Q: What does PW6B95-D3(BJ)//ωB97X-D3(BJ) give for the gas-phase protolysis SiClI(CH3)2 + HI → SiClI2CH3 + CH4?
A: The 298 K reaction enthalpy is -72.6 kJ/mol.

Q: What does rev-vdW-DF2 give for the elementary step Si3H8(ads) + Cl(ads) → SiH3SiH2SiH2(ads) + HCl(ads) on CoSi(100) (Co/Si termination) precovered with 8.5 Cl atoms/nm² (cell cross-section 1.17 nm^2) (remark: this method missed its lab check on clean surfaces' barriers; the barrier may be too high, as the path starts above the reactants' lowest state; the surface itself rearranges; the layer rearranges into a higher form than its reference, and a lower one may exist; it binds differently on the clean surface)?
A: The transition-state energy relative to that on the clean surface, both referenced to the gas phase is 5.28 eV.

Q: What does PBEsol on r2SCAN+rVV10 geometries give for a free-standing (110) slab of tetragonal (P42/nmc) ZrO2 with 6 cation layers (indexing cell 3.6 Å × 3.6 Å × 5.2 Å, H2O uptake of 4 per 26 Å² per side) (remark: the same calculation in r2SCAN+rVV10 missed its lab check; the bare film is only metastable)?
A: The average adsorption energy E_ads per H2O molecule, referenced to the clean slab (negative if favourable) is -1.230 eV.

Task: estimate the HSE06 ΔSCF on r2SCAN+rVV10 geometries result for a C atom (bonded to N and 3 C; C-N 1.48 Å, C-C 1.52 to 1.53 Å) of intact adsorbed SiH2(NHtBu)2 on p(2×2) asymmetric-dimer reconstruction of clean Si(100) (adsorbed at a surface density of 0.42 × 10¹⁴ per cm²) (remark: not checked against measurements; at best metastable, as a reacted form is lower).
Answer: core-level C 1s binding-energy shift (relative to C bonded to N and 3 C in gaseous SiH2(NHtBu)2) -0.08 eV

Task: estimate the HSE06-D3(BJ) on r2SCAN+rVV10 geometries result for an antiparallel bilayer of H-WTe2 on PtS2 in AbC AcA stacking (stacking sequence read from the bottom up, capital letters denote anions, lattice-matched by strain) (remark: not checked against measurements).
Answer: change in electrostatic potential from the bottom vacuum to the top vacuum 326.6 mV

Q: What does DD-PBE0 on HSE06 geometries give for an Y-for-Al substitution next to a Zn-for-Al substitution (Y_Al–Zn_Al) in corundum (alumina) (charge 0, spin 1/2, about C1 symmetry, nucleus: Al with 6 O at 1.85 to 1.96 Å, 1.92 Å from the atom with the most spin) (remark: the isotropic part lacks core polarization)?
A: The isotropic ²⁷Al HFCC is -17.2 MHz and the ²⁷Al anisotropic hyperfine constant b (A∥ = a + 2b) is 1.41 MHz.

Task: estimate the PW6B95-D3(BJ)//ωB97X-D3(BJ) result for the product-side complex on the gas-phase ligand-exchange pathway from SnCl2 + Ga(CH3)3 to Sn(CH3)Cl + Ga(CH3)2Cl (multiplicity: singlet) (remark: not checked against measurements).
Answer: enthalpy relative to the separated reactants at 298 K -102.8 kJ/mol

Task: estimate the ωB97M-V//r2SCAN+rVV10 result for Zr(NEtMe)4 adsorbed on hydroxylated bixbyite In2O3(111), with 3.4 bridging OH per nm² (0.56 intact molecules per nm²) (remark: not checked against measurements; at best metastable, as a reacted form is lower in r2SCAN+rVV10; a bond of the surface opens).
Answer: adsorption energy E_ads (negative = exothermic) -1.90 eV

Task: estimate the DFT-r2SCAN result for an Al-for-Si substitution next to a vacant C site (Al_Si–Va_C) in 4H-silicon carbide (4H polytype, charge -2, Cs symmetry, atom: the defect's Al, with 3 C and 1 Si as neighbours).
Answer: Einstein frequency along the stiffest axis (all other atoms fixed) 369 cm^-1, single-atom vibrational frequency along the axis of intermediate stiffness with all other atoms frozen 346 cm^-1 and lowest principal Einstein frequency of the atom with the rest of the lattice held fixed 286 cm^-1

Task: estimate the HSE06 at r2SCAN's lattice result for a vacant Cd site next to an interstitial H atom (Va_Cd–H_i) in cubic cadmium telluride (defect charge +1, Cs point symmetry).
Answer: H–Te bond length at the defect (64-site supercell, single k-point) 1.664 angstrom

Task: estimate the PW6B95-D3(BJ)//ωB97X-D3(BJ) result for the reactant complex (RC) of the protolysis Al(CH3)2Cl(g) + PH3(g) → Al(CH3)(PH2)Cl(g) + CH4(g) (multiplicity: singlet) (remark: not checked against measurements).
Answer: enthalpy relative to the separated reactants at 298 K -49.7 kJ/mol

Q: What does DFT-r2SCAN give for interstitial Fe in Ta2AlC (P63/mmc) (remark: not checked against measurements)?
A: The Fe defect formation energy (reference: elemental bulk Fe) is 1.69 eV.